Simulation summary

According to r²SCAN+rVV10, the reaction [C2H3O2]* + Mo(cht)(CO)3 → [C2H3O2]Mo(cht)(CO)2* + CO (Mo(cht)(CO)3 = tricarbonyl(cycloheptatriene)molybdenum) at a full inhibitor layer of acetic acid (bound by AcOH + OH* → C2H3O2* + H2O; 5.4 per nm²) on a-Al2O3 slab with 7.2 surface OH per nm² (supercell area of 1.11 nm²) (remark: an unconfirmed saddle; one patch of a glass that a learned potential made; the reference layer relaxed to a lower form; the slab has a lower form) has a reacting Mo-O distance at the transition state of 2.34 Å and a reacting Mo-C distance at the transition state of 2.56 Å.

At the r²SCAN+rVV10 level, the reaction [C5HF6O2]* + Mo(CO)6 → [C5HF6O2]Mo(CO)5* + CO at a full inhibitor layer of hexafluoroacetylacetone (enol) (bound by Hhfac + NH2* → C5HO2F6* + NH3; 1.7 per nm²), less one molecule per cell, on amorphous Si3N4 with 4.3×10¹⁴ cm⁻² NH2 and 4.3×10¹⁴ cm⁻² NH (supercell area of 1.16 nm²) (remark: one patch of a glass that a learned potential made; the slab has a lower form) shows a reacting Mo-O distance at the transition state of 2.73 Å and a reacting Mo-C distance at the transition state of 3.12 Å.

According to r²SCAN+rVV10, the reaction MoF6 → MoF5* + F* at a full inhibitor layer of butylphosphonic acid (bound by BuPO3H2 + OH* → PC4H10O3* + H2O; 3.4 per nm²), less one molecule per cell, on a-SiO2 slab with 4.1 surface OH per nm² (supercell area of 1.45 nm²) (remark: an unconfirmed saddle; one patch of a glass that a learned potential made; the slab has a lower form) has a reacting Mo-O distance at the transition state of 2.30 Å, a reacting F-Si distance at the transition state of 2.15 Å, a reacting Mo-F distance at the transition state of 2.06 Å and a reacting O-Si distance at the transition state of 1.82 Å.

According to r²SCAN+rVV10, the reaction MoCl5 → MoCl4* + Cl* at a full inhibitor layer of aniline (bound by aniline → C6H6N* + H*; 1.7 per nm²), less one molecule per cell, on bare amorphous HfO2 surface (supercell area of 1.19 nm²) (remark: one patch of a glass that a learned potential made; the reference layer relaxed to a lower form) has a reacting Mo-O distance at the transition state of 2.85 Å, a reacting Cl-Hf distance at the transition state of 2.55 Å, a reacting Mo-Cl distance at the transition state of 2.51 Å and a reacting O-Hf distance at the transition state of 2.07 Å.